Crystal; Space group; Method; Permittivity at 633 nm (ε1); Permittivity at 633 nm (ε2)
Ni8AlGe2; Immm; r2SCAN; -11; 17
SnRhPr; P6̄2m, #189; r2SCAN; 11; 19
Cu₂MgCa; Pnma, #62; r2SCAN; -16; 8.8
V₄Ge₂C; Pbam, #55; r2SCAN; 3.4; 27
Sn₃Gd; Pm3̄m, #221; r2SCAN; -16; 24
Nb₂ScYGe₂; P4mm, #99; r2SCAN; 7.2; 20
Sn₂InY; P4/mmm, #123; r2SCAN; -18; 23
AgSn2Sb2; C2/m; r2SCAN+rVV10; 5.3; 44
Ga₄RhZr; Cmcm, #63; r2SCAN; 4.3; 28
AgSb; P1̄, #2; r2SCAN; 2.2; 23
ZnPd₈Sr₃; R3m, #160; r2SCAN; -6.3; 17
AcAsO; Cmcm, #63; r2SCAN; 3.2; 0.67